According to DFT-PBEsol, GaInRb2Se4 (space group I-42m) has a hole mass (harmonic mean over directions) of 0.573 m_e, a shear modulus (Hill average) of 13.16 GPa, a Young's modulus (Hill average) of 33.19 GPa, an elastic constant C11 of 40.04 GPa and an elastic constant C12 of 11.53 GPa.
At the DFT-PBE level, dipotassium tungstate (space group Fd-3m) shows a hole mass (harmonic mean over directions) of 3.317 m_e.
According to DFT-PBE, PbGeTi2O6 (space group I4mm) (-2% biaxial strain in the (001) plane) has a hole mass (harmonic mean over directions) of 0.869 m_e, an energy relative to the unstrained cell of 6.332 meV/atom and a mean in-plane stress, positive in tension of -3.652 GPa.
At the DFT (LDA) level, Ge3Se3SnTe (space group Pm) ((001) in-plane biaxial strain of +1.6%) shows a hole mass (harmonic mean over directions) of 0.341 m_e, an energy relative to the unstrained cell of 3.377 meV/atom and a mean in-plane stress, positive in tension of 1.351 GPa.
According to DFT-PBE, Al2InN3 (space group Cc) (under biaxial strain of -2.25% in the (001) plane, other dimensions fixed) (remark: doubtful) has a hole mass (harmonic mean over directions) of 0.818 m_e.
At the DFT-r2SCAN level, calcite-type strontium carbonate shows a hole mass (harmonic mean over directions) of 2.679 m_e.
According to DFT-PBEsol, Li16N8OSb2 (space group R-3) has a hole mass (harmonic mean over directions) of 0.805 m_e.
According to r2SCAN+D3(BJ), γ-GaSe (space group R3m) (+2% biaxial strain in the (0001) plane, other dimensions held) has a hole mass (harmonic mean over directions) of 0.296 m_e, an energy relative to the unstrained cell of 7.246 meV/atom and a mean in-plane stress, positive in tension of 2.398 GPa. Measurements on GaSe (phase not stated) find a hole mass of 0.5 m_e (density-of-states, approximate value, p-type, Hall constant).
At the DFT (LDA) level, Cs2PbSnBr6 (space group Fm-3m) shows a hole mass (harmonic mean over directions) of 0.054 m_e.
At the DFT-PBEsol level, scandium tantalate (space group I-4m2) (uniaxially strained by -3% along [100]) shows a hole mass (harmonic mean over directions) of 1.852 m_e, an energy relative to the unstrained cell of 12.06 meV/atom and a uniaxial stress, positive in tension of -9.508 GPa.
At the r2SCAN+rVV10 level, MoSe2Te2W (space group P3m1) ((0001) in-plane biaxial strain of -1.5%) shows a hole mass (harmonic mean over directions) of 1.092 m_e.
According to revPBE, ordered AlAs0.5Sb0.5 (space group P-4m2) has a hole mass (harmonic mean over directions) of 0.175 m_e, a shear modulus (Hill average) of 33.26 GPa, a Young's modulus (Hill average) of 82.90 GPa, an elastic constant C11 of 104.6 GPa and an elastic constant C12 of 20.04 GPa.
At the DFT-r2SCAN level, HgTe6Zn5 (space group Pm) shows a hole mass (harmonic mean over directions) of 0.218 m_e.
According to BLYP, BaO6SnZr2 (space group Amm2) (remark: doubtful) has a hole mass (harmonic mean over directions) of 1.964 m_e.
At the DFT-PBE level, rutile titania ((110) in-plane biaxial strain of +1.2%) shows a hole mass (harmonic mean over directions) of 3.301 m_e, an energy relative to the unstrained cell of 5.141 meV/atom and a mean in-plane stress, positive in tension of 6.421 GPa. In experiments on unstrained TiO2 (anatase, I41/amd), the hole mass is 0.8 m_e (298 K).
According to PBE+D3, ordered Ge1.5Si1.5N4 (space group Cc) ((100) in-plane biaxial strain of +2%) (remark: doubtful) has a hole mass (harmonic mean over directions) of 1.596 m_e.
At the DFT-PBEsol level, hafnium germanate (space group R-3m) shows a hole mass (harmonic mean over directions) of 0.959 m_e.
At the DFT-PBE level, MgSrTe4 (space group P2_1/c) (remark: doubtful) shows a hole mass (harmonic mean over directions) of 0.764 m_e.
According to SCAN, As2B5P3 (space group R3m) ((0001) in-plane biaxial strain of +2%) has a hole mass (harmonic mean over directions) of 0.269 m_e, an energy relative to the unstrained cell of 12.44 meV/atom and a mean in-plane stress, positive in tension of 7.878 GPa.
At the DFT-PBEsol level, a sheet of In3Al2GaS6 (remark: doubtful) shows a hole mass (harmonic mean over directions) of 0.382 m_e.
At the PBE+D3(BJ) level, CCsNS (space group Pnma) ((001) in-plane biaxial strain of +0.5%) shows a hole mass (harmonic mean over directions) of 4.865 m_e.
At the GLLB-SC level, Cd3HgS3Se (space group Pm) shows a hole mass (harmonic mean over directions) of 0.295 m_e.
According to DFT-PBEsol, BrCsF (space group I4/mmm) ((001) in-plane biaxial strain of +1.5%) (remark: doubtful) has a hole mass (harmonic mean over directions) of 2.950 m_e.
At the DFT-r2SCAN level, FeKTe2 (space group C2/c) shows a hole mass (harmonic mean over directions) of 0.765 m_e and a largest spin moment on one atom of 3.113 μB.